DFT results

| compound | symmetry | case | functional | remark | result |
|---|---|---|---|---|---|
| Nb3Si2 | P4/mbm | - | DFT-PBEsol | - | calculated band gap 0.0 eV |
| ScNb3C2P2 | P3m1 | [1-100] axis strained uniaxially by +0.5% | PBEsol+DMFT | - | largest long-lived d-shell local moment in the paramagnetic state 0.094 μ_B; largest instantaneous d-shell magnetic moment 1.685 μ_B; mass enhancement factor 1.064 |
| C3IN | P2_1/m | at 3 GPa | r2SCAN+D3(BJ) | - | CBM effective mass 0.65 m0 |
| In2HfBr2I4 | C2/m | under biaxial strain of -3% in the (100) plane | DFT-PBEsol | - | harmonic mean of the directional hole effective masses 0.530 m0; strain energy 7.060 meV per atom; average in-plane stress (tensile positive) -1.117 GPa |
| SrPbMo2O8 | I-4 | [001] axis strained uniaxially by +1.6% | RS-DDH | - | calculated lowest direct band-gap energy E_dir 5.351 eV |
| Ba2Sc2O5 | Pbam | at 2 GPa | RS-DDH | - | strong-absorption onset (α = 10 μm⁻¹) 6.090 eV; reflectance R at λ = 589 nm 10.51 %; n at 589 nm 1.959; extinction coefficient κ (λ = 589 nm) 0.000; n at 193 nm 2.531; extinction coefficient κ (λ = 193 nm) 0.202 |
| Hf2Fe7 | C2/m | - | PET-OMat-S (machine-learned potential) | - | volume 13 Å3/atom |
| W3Se4 | P63/m | - | optB88-vdW | doubtful: it includes the strain energy of another functional's geometry | formation energy per atom -0.1 eV/atom |